- famatinite Cu3SbS4 (No. 121), +1% uniaxial deformation along [001], cell otherwise fixed: PET-OMAD-S (machine-learned potential) energy relative to the unstrained cell 0.547 meV/atom, uniaxial stress, positive in tension 0.928 GPa
- NaLaTi2O6 (No. 123), (100)-plane biaxial strain: -2%: r2SCAN meta-GGA energy relative to the unstrained cell 13.04 meV/atom, mean in-plane stress, positive in tension -8.982 GPa